MgGeAs2 in I-42d, substitutional In impurity at the Ge site (InGe), 1 in 8; DFT-r2SCAN; substitution energy 0.4 eV
W2SSe3 in Pmm2, Sb substituting for Se (site 1 of 3), 1 in 12; r2SCAN+rVV10 (remark: doubtful: it includes the strain energy of another functional's geometry); substitution energy 2.4 eV